First-principles data

Crystal & Symmetry & System & Functional & Remark & Result \\
\hline
a-InGaZnO$_{4}$ (low density, 5.24 g/cc) & - & O atom (of a hydroxyl; neighbours Ga at 1.93 Å (which has 4 O), In at 2.36 Å (6 O), Zn at 2.44 Å (5 O); H at 0.967 Å; 0.97 Å from the defect) at interstitial H (charge +1; as a hydroxyl; nearest metals Ga at 2.5 Å, Zn at 2.7 Å, In at 2.9 Å, Ga at 3.0 Å and In at 3.0 Å) & HSE06 ΔSCF on r2SCAN geometries & a learned potential made the glass; without the cell's charged background, about 0.2 eV higher per unit of positive charge & O 1s XPS binding energy shift vs. the mean over O atoms in the defect-free film 2.05 eV \\
rutile SnO2 & P42/mnm & N on O's site next to a vacancy of O, charge +1, atom: O with 3 Sn at 2.04 to 2.10 Å, 2.8 Å from the defect & PBEsol ΔSCF on r2SCAN geometries & such values missed their lab check & O 1s core-level shift relative to the perfect crystal 0.58 eV \\
m-HfO$_{2}$(001) on a-SiO$_{2}$ & - & O atom (bonded to 1 Si at 1.66 Å and 1 Hf at 1.98 Å with an angle of 104°; 2.1 Å from the defect's centre; 0.7 Å into the amorphous SiO2 from the interface) at interstitial H (charge -1; 2.3 Å into the amorphous SiO2 from the interface) in a stack & HSE06 ΔSCF & atoms' shifts narrowly missed their lab check; one small model of the interface; includes a wider rearrangement of the stack; atoms move off their sites; includes this model's interface dipole & O 1s core-electron binding energy (CEBE) minus its mean inside the monoclinic HfO$_{2}$ without the defect -1.49 eV \\
lanthanum-doped HfO$_{2}$/SiO$_{2}$ on (001) silicon & - & O atom (bonded to 2 Si at 1.61 to 1.69 Å with an angle of 134°; 3.5 Å from the defect's centre; 0.9 Å into the amorphous SiO2 from the Si/SiO2 interface at the channel's lower face) at a Si dangling bond (backed by three Si) (charge -1; 0.4 Å into the Si from the Si/SiO2 interface at the channel's lower face) in a stack & HSE06 ΔSCF & atoms' shifts narrowly missed their lab check; one small model of the interface & ΔE$_{B}$(O 1s) relative to the average inside the defect-free amorphous SiO$_{2}$ on the upper channel surface -1.37 eV \\
silylated SiO$_{2}$ (α-cristobalite, (101) face) with 2.4 –OSi(CH₃)₃ and 2.4 residual OH per nm² & - & O atom (in a molecule with no bond to the surface; bonded to H and C; donating an H bond to O) of intact adsorbed HCOOH, coverage 0.61 × 10¹⁴ cm⁻² & r2SCAN ΔSCF on r2SCAN+rVV10 geometries & not checked against measurements; one of several forms of this termination; at best metastable, as a reacted form is lower & O 1s core-electron binding energy shift (ΔCEBE) relative to the O with bonded neighbours H and C in HCOOH vapour -1.87 eV; initial-state part of the O 1s shift (relative to O bonded to H and C in gaseous HCOOH) -0.51 eV; final-state (screening) part of the O 1s shift (relative to O bonded to H and C in gaseous HCOOH) -1.36 eV \\
SiO$_{2}$ on polar 4H-SiC surfaces & - & O atom (bonded to 2 Si at 1.60 to 1.62 Å with an angle of 166°; 0.9 Å into the amorphous SiO2 from the interface at the Si face (0001) of 4H-SiC) in a stack & r2SCAN ΔSCF on HSE06 geometries & atoms' shifts narrowly missed their lab check; one small model of the interface & O 1s core-electron binding energy shift (ΔCEBE), with the a-SiO$_{2}$ interior average set to zero -0.57 eV \\
Hf$_{0.5}$Zr$_{0.5}$O$_{2}$-on-SiO$_{2}$ dielectric stack on the (001) surface of silicon & - & O atom (bonded to 2 Si at 1.62 Å with an angle of 146°; 2.5 Å into the amorphous SiO2 from the Si/SiO2 interface at the channel's upper face) in a stack & HSE06 ΔSCF & atoms' shifts narrowly missed their lab check; one small model of the interface & O 1s photoelectron peak shift in binding energy, zeroed at the mean line within the amorphous SiO$_{2}$ film on the channel's upper side -0.03 eV \\
SiO$_{2}$ on InGaZnO$_{4}$ (both amorphous, model 2) & - & O atom (bonded to 1 W at 1.74 Å and 1 Ga at 2.01 Å with an angle of 140°; bonded to the added W; 6.1 Å into the amorphous InGaZnO4 from the interface) at W on Ga's site with added H (charge +4; 5.9 Å into the amorphous InGaZnO4 from the interface) in a stack & PBEsol ΔSCF on HSE06 geometries & atoms' shifts narrowly missed their lab check; one small model of the interface; includes a wider rearrangement of the stack & O 1s chemical shift from the average binding energy in the bulk-like region of the amorphous InGaZnO$_{4}$ in the absence of the defect 1.12 eV; initial-state contribution to the O 1s core-level shift relative to the mean line position inside defect-free amorphous InGaZnO$_{4}$ 1.19 eV; final-state relaxation component of the oxygen 1s photoemission shift from the average line inside the amorphous InGaZnO$_{4}$ before the defect is introduced -0.07 eV \\
cubic indium(III) oxide & - & substitutional vanadium impurity at the indium site, charge +2, on the In site with 6 O at 2.13 to 2.23 Å, atom: O with 1 V at 1.80 Å and 3 In at 2.36 to 2.38 Å, 1.8 Å from the defect & r2SCAN ΔSCF & such values missed their lab check & O 1s core-level shift relative to the perfect crystal 1.11 eV; initial-state contribution to the O 1s core-level shift relative to the perfect crystal 1.50 eV; final-state relaxation contribution to the O 1s BE shift from the perfect-lattice value -0.39 eV \\
MgO (magnesia) & Fm$\bar{3}$m & v$_\text{O}$, charge 0, atom: O with 6 Mg at 2.10 to 2.11 Å, 3.0 Å from the defect & PBEsol ΔSCF on r2SCAN geometries & such values missed their lab check & O 1s core-level shift relative to the perfect crystal -0.10 eV \\
Si(001)–SiO$_{2}$ interface & - & O atom (bonded to 2 Si at 1.62 to 1.63 Å with an angle of 131°; 3.3 Å from the defect's centre; 3.0 Å into the amorphous SiO2 from the interface) at a Si dangling bond (backed by three Si, a model of the Pb1 centre) with added SH (charge 0; 0.4 Å into the amorphous SiO2 from the interface) in a stack & r2SCAN ΔSCF on HSE06 geometries & atoms' shifts narrowly missed their lab check; one small model of the interface & O 1s chemical shift from the average binding energy in the bulk-like region of the amorphous SiO$_{2}$ in the absence of the defect -0.21 eV \\
a-InGaZnO (In:Ga:Zn = 4:2:3) & - & O atom (neighbours Ga at 1.84 Å (which has 4 O), Ga at 1.86 Å (4 O), Ga at 1.94 Å (5 O)), defect-free, melt-quenched sample 4 & r2SCAN ΔSCF & not checked against measurements; a learned potential made the glass & O 1s XPS binding energy shift vs. the mean over O atoms in the defect-free film 0.66 eV \\